SiAsSe [No. 52] | r2SCAN+rVV10 | single-crystal elastic constant C11: 80.2 GPa | single-crystal elastic constant C12: 46.9 GPa | single-crystal elastic constant C13: 12.2 GPa | single-crystal elastic constant C22: 82.3 GPa | single-crystal elastic constant C23: 8.6 GPa | single-crystal elastic constant C33: 27.5 GPa
MnGaF5·2H2O [Imma] | r2SCAN+U | single-crystal elastic constant C44: 32.0 GPa | single-crystal elastic constant C55: 31.8 GPa | single-crystal elastic constant C66: 37.8 GPa
Y2Ni2Ge [C2/c] | r²SCAN | single-crystal elastic constant C46: 4.1 GPa
V2TiSrO8 [No. 164] | r²SCAN | single-crystal elastic constant C11: 161 GPa | single-crystal elastic constant C12: 83.4 GPa | single-crystal elastic constant C13: 42.8 GPa | single-crystal elastic constant C33: 113 GPa | single-crystal elastic constant C44: 29.5 GPa | single-crystal elastic constant C14: 11.5 GPa